First-principles data

Q: What does PET-OMat-S (machine-learned potential) give for the (001) surface of NbPS [Immm, orthorhombic] (d_slab = 17.8 Å)?
A: The surface energy per unit area is 1.37 J m-2.

Task: estimate the SevenNet-0 (machine-learned potential) result for the (11-20) surface of Pb2SSe [R-3m] (4.3 Å film).
Answer: surface energy per unit area 0.15 J m-2

Task: estimate the SCAN result for the (10-10) surface of Sc2InN3 [P-3m1, trigonal] (d_slab = 8.4 Å) (remark: doubtful: it includes the strain energy of another functional's geometry).
Answer: surface energy per unit area 3.05 J m-2

Task: estimate the LDA result for the (10-11) surface of rosiaite-type strontium metaantimonate (d_slab = 14.0 Å) (remark: doubtful: it includes the strain energy of another functional's geometry).
Answer: surface energy per unit area 1.13 J m-2

Task: estimate the LDA (VWN) result for the (001) surface of Cu2As [P4/nmm, tetragonal] (d_slab = 17.8 Å) (remark: doubtful: it includes the strain energy of another functional's geometry).
Answer: surface energy per unit area 1.03 J m-2

Task: estimate the PBEsol result for the (11-20) surface of rubidium oxide (Rb2O) [R-3m, rhombohedral] (d_slab = 10.7 Å) (remark: doubtful: it includes the strain energy of another functional's geometry).
Answer: surface energy per unit area 0.27 J m-2

Q: What does PBEsol give for the (010) surface of m-hafnium oxide (d_slab = 10.3 Å)?
A: The surface energy per unit area is 2.75 J m-2.

Q: What does r²SCAN give for the (010) surface of TiTaSi2 [P-6m2, hexagonal] (d_slab = 5.8 Å) (remark: doubtful: it includes the strain energy of another functional's geometry)?
A: The surface energy per unit area is 1.89 J m-2.

Task: estimate the LDA result for the (11-20) surface of ZnZrO3 [R3c] (10.6 Å film) (remark: doubtful: it includes the strain energy of another functional's geometry).
Answer: surface energy per unit area 1.72 J m-2

Q: What does rev-vdW-DF2 give for the (010) surface of ordered W0.5Mo0.5 [Cmmm, orthorhombic] (d_slab = 6.7 Å)?
A: The surface energy per unit area is 3.43 J m-2.

Task: estimate the PBE+D3(BJ) result for the (100) surface of Ba2CaB2O6 [C2/m, monoclinic] (d_slab = 4.2 Å) (remark: doubtful: it includes the strain energy of another functional's geometry).
Answer: surface energy per unit area 1.21 J m-2

Q: What does SevenNet-0 (machine-learned potential) give for the (11-20) surface of 1T-nickel ditelluride (d_slab = 5.8 Å)?
A: The surface energy per unit area is 0.39 J m-2.

Q: What does PBEsol give for the (11-20) surface of BaSi2 [P6/mmm] (8.2 Å film)?
A: The surface energy per unit area is 0.52 J m-2.

Q: What does PBEsol give for the (001) surface of Th2S3-type titanium(III) oxide (d_slab = 8.1 Å)?
A: The surface energy per unit area is 2.07 J m-2.

Q: What does PBEsol give for the (100) surface of RuNi7Si4 [C2/m] (10.1 Å film)?
A: The surface energy per unit area is 2.21 J m-2.

Task: estimate the RPBE result for the (0001) surface of α-quartz silica [P3121, trigonal] (d_slab = 7.3 Å) (remark: doubtful: it includes the strain energy of another functional's geometry).
Answer: surface energy per unit area 2.07 J m-2
In the lab, SiO2 (quartz, P3121) shows a mean surface energy of 0.78 J/m² (powder).

Q: What does revPBE give for the (100) surface of Li3GaAl2O6 [C2/m, monoclinic] (d_slab = 13.0 Å) (remark: doubtful: it includes the strain energy of another functional's geometry)?
A: The surface energy per unit area is 1.87 J m-2.

Q: What does r²SCAN give for the (110) surface of B2 cobalt aluminide [Pm-3m, cubic] (d_slab = 12.1 Å) (remark: doubtful: it includes the strain energy of another functional's geometry)?
A: The surface energy per unit area is 2.45 J m-2.

Q: What does PET-OMat-S (machine-learned potential) give for the (010) surface of NiCu5 [C2/m, monoclinic] (d_slab = 3.8 Å)?
A: The surface energy per unit area is 1.76 J m-2.

Task: estimate the PBE result for the (010) surface of TaWO4 [Cmmm] (7.1 Å film).
Answer: surface energy per unit area 1.12 J m-2

Q: What does PBEsol give for the (11-20) surface of iron palladium (FePd) [R-3m, rhombohedral] (d_slab = 9.5 Å) (remark: doubtful: it includes the strain energy of another functional's geometry)?
A: The surface energy per unit area is 1.97 J m-2.

Task: estimate the MACE-MPA-0 (machine-learned potential) result for the (11-20) surface of FeTaN2 [P-6m2, hexagonal] (d_slab = 8.8 Å).
Answer: surface energy per unit area 0.73 J m-2

Task: estimate the PBE result for the (110) surface of rutile zinc fluoride [P42/mnm, tetragonal] (d_slab = 6.7 Å) (remark: doubtful: it includes the strain energy of another functional's geometry).
Answer: surface energy per unit area 0.31 J m-2

Task: estimate the PBE result for the (110) surface of ordered Ge0.5Si0.5O2 [C2221, orthorhombic] (d_slab = 15.2 Å).
Answer: surface energy per unit area 0.92 J m-2

Task: estimate the PBE result for the (11-20) surface of TiTaCN [R3m] (4.6 Å film) (remark: doubtful: it includes the strain energy of another functional's geometry).
Answer: surface energy per unit area 3.20 J m-2

Task: estimate the PET-OMat-S (machine-learned potential) result for the (010) surface of FeB-type hafnium monosilicide (d_slab = 7.5 Å).
Answer: surface energy per unit area 1.83 J m-2

Task: estimate the PBE result for the (11-20) surface of ordered Ga0.5Al0.5P [R3m, rhombohedral] (d_slab = 5.8 Å) (remark: doubtful: it includes the strain energy of another functional's geometry).
Answer: surface energy per unit area 0.90 J m-2

Q: What does AM05 give for the (100) surface of NbMo [Cmmm, orthorhombic] (d_slab = 6.4 Å) (remark: doubtful: it includes the strain energy of another functional's geometry)?
A: The surface energy per unit area is 3.60 J m-2.

Task: estimate the revPBE result for the (100) surface of In3P2As [Imm2, orthorhombic] (d_slab = 4.2 Å) (remark: doubtful: it includes the strain energy of another functional's geometry).
Answer: surface energy per unit area 0.35 J m-2

Q: What does PBEsol give for the (11-20) surface of AlCu [R-3m, rhombohedral] (d_slab = 6.9 Å)?
A: The surface energy per unit area is 1.30 J m-2.

Q: What does PBE give for the (100) surface of ordered Hf0.5Ti0.5O2 [I-4m2, tetragonal] (d_slab = 3.9 Å) (remark: doubtful: it includes the strain energy of another functional's geometry)?
A: The surface energy per unit area is 0.61 J m-2.

Task: estimate the r²SCAN result for the (001) surface of ZrSi2-type hafnium disilicide (d_slab = 9.1 Å) (remark: doubtful: it includes the strain energy of another functional's geometry).
Answer: surface energy per unit area 1.57 J m-2